Calculated properties

Ca3Ni2Si7 (Cmmm, no. 65) / r2SCAN / absorption of a small sphere in water (400 to 700 nm): 15 μm²/μm³ / absorption of a small sphere in water (700 to 1350 nm): 5.7 μm²/μm³
ZrBi (Cmcm, no. 63) / r2SCAN / states at the Fermi level: 0.62 per eV per atom